Compound & Symmetry & Method & Density [g/cm³] & E_hull (compound itself excluded from the hull) [meV per atom] & Cohesion energy [eV atom⁻¹] & Total density of states (TDOS) at EF [per eV per atom] \\
\hline
Ti6IrCu & P4mm & r²SCAN & 7.10 & 59 & 5.18 & 0.85 \\